Simulation summary

With optB88-vdW//rev-vdW-DF2, we obtain for the reaction Ru(PhEt)(chd)* → Ru(cyclo[C(CH2CH2)CHCHCHCHCH])(chd)* + H* on Ru(10-15) precovered with 5.9 O per nm² (1.69 nm² cell, PhEt: ethylbenzene, chd: 1,3-cyclohexadiene) (remark: the same calculation in rev-vdW-DF2 missed its lab check on clean surfaces' barriers; the layer rearranges into a higher form than its reference, and a lower one may exist; the search may have missed a lower arrangement of the layer; the clean surface was searched harder than the layer) an energy of the transition state less that on the clean surface, both relative to the gas of 2.19 eV.